Calculated properties

r²SCAN predicts that wurtzite AlN alloyed with Zn and Ti at 16.7% and 16.7% of the cation sites, respectively (film orientation (0001), +1% biaxial strain, single quasi-random Al<sub>32</sub>Zn<sub>8</sub>Ti<sub>8</sub>N<sub>48</sub> supercell, lowest unconstrained path located for switching 48 formula units) (remark: not checked against measurements) has a switching barrier of 74.7 meV per formula unit.
RPBE on r2SCAN geometries gives Sn solute in rhodium aluminide in Pm-3m, no. 221 (Δμ<sub>i</sub> ≤ 0 and vacancy E<sub>f</sub> ≥ 0 as the only bounds on the rich limits, no limits from other compounds) (remark: the same calculation in r2SCAN missed its lab check) an equilibrium activation energy of diffusion by Al vacancies, from its most stable site (Rh-rich) of 1.61 eV and an equilibrium activation energy of diffusion by Al vacancies, from its most stable site (Al-rich) of 3.20 eV.
r2SCAN+rVV10 gives the band of the Si-N stretch of NH2 bonded to Si (one mode per cell) at the reacting site before the step N-MoCl4* + NH3 → N-MoCl3(NH2)* + HCl (earlier: MoCl5 binds at N-H and loses Cl as HCl; one surface proton had also moved) on β-Si<sub>3</sub>N<sub>4</sub>(0001) (NH<sub>2</sub>: 6.0 nm⁻², NH: 6.0 nm⁻²) (A<sub>cell</sub> = 1.5 nm²) a mean length of the stretching bonds of 1.696 Å and a Cartesian force constant between the bond's two atoms (along the bond) of 23.7 eV/Å².
HSE06 ΔSCF on r2SCAN+rVV10 geometries gives an O atom (in C2H6InO; bonded to H and In, and to Zn of the surface) of the adsorbed product of the step O-InEt2* + H2O → O-InEt(OH)* + C2H6 (earlier: InEt3 binds at O-H and loses Et as C2H6) on (0001) face of wurtzite-structure ZnO after hydroxylation, carrying 5.6 OH bridges per nm² (surface concentration Γ = 0.92 nm⁻²) (remark: not checked against measurements; the slab has an unscreened polarization field; the product may have lower forms) a core-level O 1s binding-energy shift (relative to O bonded to 2 H in gaseous H2O) of -5.29 eV.
HSE06 on r2SCAN geometries predicts that an O atom (bonded to 4 In; 3.80 Å from the defect) at an O vacancy with one H 3.5 Å away (charge -1; as H on metal; the missing O was bonded to 3 In and 1 Zn; the metals nearest to the vacant site are In at 1.9 Å, In at 2.2 Å, In at 2.2 Å, In at 2.4 Å and Zn at 2.9 Å) in amorphous 4:2:3 indium-gallium-zinc oxide (remark: such values missed their lab check; a learned potential made the glass; it may ionize in a larger cell; metals trap two of the electrons, and in HSE06 such forms are almost never as stable as charge +1) has a quadrupole coupling C_Q of ¹⁷O of 1.83 MHz.
r²SCAN predicts that a Zn atom (bonded to 5 O; 3.51 Å from the defect) at interstitial H (charge -1; as H on metal; nearest metals Zn at 1.6 Å, In at 1.8 Å, Zn at 2.3 Å, Zn at 3.3 Å and In at 3.4 Å) in amorphous indium zinc oxide with an atomic In:Zn ratio of 1:2 (remark: such values missed their lab check; a learned potential made the glass; usually not the lowest form at this charge) has a quadrupole coupling C_Q of ⁶⁷Zn of -18.0 MHz and a field-gradient asymmetry η of 0.29.
r²SCAN gives the Σ5 (210)[001] symmetric tilt coincidence-site-lattice boundary in CsCl-type NiAl with Ti occupying the Al site (Γ = 1/0.73 atoms/nm²) (remark: not checked against measurements) a segregation energy from a substitutional site in bulk NiAl (negative if bound) (most stable site) of -0.67 eV.
PW6B95-D3(BJ)//ωB97X-D3(BJ) gives the gas-phase conversion of VCl<sub>4</sub> to V(HCOO)Cl<sub>3</sub> via protonolysis by HCOOH with release of HCl (remark: the same calculation in ωB97M-V missed its lab check on transition metals' reaction enthalpies) a reaction enthalpy at 298 K of 21.6 kJ/mol.
HSE predicts that missing O atom near the interface of amorphous La<sub>2</sub>O<sub>3</sub> with amorphous SiO<sub>2</sub> (4.9 Å into the amorphous La<sub>2</sub>O<sub>3</sub> from interface 1, site bonded to 4 La, E<sub>F</sub> at the VBM of amorphous La<sub>2</sub>O<sub>3</sub>, vs. O<sub>2</sub> molecules) (remark: one site in one model; includes a wider rearrangement of the stack; not converged with the cell's size; not checked against measurements) has a formation energy (charge +1) of 1.68 eV, a formation energy (charge 0) of 5.60 eV and a formation energy (charge -2) of 14.37 eV.
TASK predicts that an O-vacancy defect near the SiO<sub>2</sub>–4H-SiC(1-100) interface (a-SiO<sub>2</sub> side, 1.3 Å from interface 1, site with 2 Si nearest neighbors) (remark: one site in one model; its rebonding leaves an atom further out short of a bond; not converged with the cell's size; the same calculation in HSE06 missed its lab check) has an effective correlation energy U (charge +1) of -2.13 eV.
B3LYP-D4/C-PCM gives the aqueous cleavage of the Si-O bond of SiF3-OSiH3 (a cluster model of SiO2) by H3PO4 (6 further explicit waters, etchant at 1 mol/L, associative path) (remark: this method missed its lab check) a Gibbs energy rise at 25 °C (between the two points that set ωB97M-V's barrier) of 35.7 kJ/mol.
HSE06 on r2SCAN geometries gives a Zn atom (neighbours O at 1.88, 2.06 and 2.07 Å; H at 1.61 Å; nearest metal Zn at 2.76 Å; 1.61 Å from the defect) at an O vacancy holding two H (charge 0; as two H on metals; the missing O was bonded to 1 In, 1 Ga and 2 Zn; nearest metals In at 2.1 Å, Zn at 2.1 Å, Zn at 2.1 Å, Ga at 2.5 Å and Zn at 3.4 Å) in amorphous 1:1:2 indium-gallium-zinc oxide (remark: such values missed their lab check; a learned potential made the glass) a quadrupole coupling C_Q of ⁶⁷Zn of 25.1 MHz and a field-gradient asymmetry η of 0.89.
rev-vdW-DF2//r2SCAN+rVV10 gives (0001)-oriented GaN with NH<sub>2</sub> (θ = 0.75) and NH<sub>3</sub> (θ = 0.25) preadsorbed on separate top Ga atoms, plus HF adsorbed at an areal density of 7.6 × 10¹⁴ cm⁻² (A = 1.05 nm² per surface cell) (remark: the polar slab has an unscreened field) a shift of the vacuum level from the unmodified surface (against the potential deep in the slab) of 0.55 eV.
HSEsol gives C on O's site next to interstitial Cu in alpha-quartz SiO2 in P3221 (in its lowest form at each charge) (remark: not checked against measurements) a relaxation volume (charge 0) of 26.8 Å³.
r2SCAN+rVV10//rev-vdW-DF2 predicts that the reaction Ir(EtCp)(cod)* + O* → Ir(EtCp)* + cyclo[CH(O)CH2CH2CHCHCH2CH2CH]* on Ir(111) precovered with 5.0 O per nm² (1.61 nm² cell, cod: 1,5-cyclooctadiene) (remark: the same calculation in rev-vdW-DF2 missed its lab check on clean surfaces' barriers; DFT didn't follow the whole path) has an activation barrier from the separately adsorbed reactants of 2.36 eV.
r2SCAN ΔSCF on r2SCAN+rVV10 geometries gives a surface O atom (bonded to 3 Zr, and to Zr of the adsorbate; 1.0 Å below the adsorbate-free surface's top heavy atom) beside the adsorbed product of the step O-Zr(C5H5)(NMe2)2* → O-ZrH(C5H5)(NMe2)* + MeN=CH2 (earlier: ZrCp(NMe2)3 binds at O-H and loses NMe2 as HNMe2) on surface-hydroxylated m-ZrO<sub>2</sub>(-111) (4.5 OH_br/nm²) (surface concentration Γ = 0.75 nm⁻²) (remark: its lab check passed, but had no case like this; the product may have lower forms) a core-level O 1s binding energy (from the vacuum level of the adsorbate-free surface, calibrated to one measured line) of 534.64 eV, a core-level O 1s binding-energy shift (relative to the substrate's own line) of -0.02 eV, an initial-state part of the O 1s shift (relative to the substrate's own line) of 0.04 eV and a final-state (screening) part of the O 1s shift (relative to the substrate's own line) of -0.06 eV.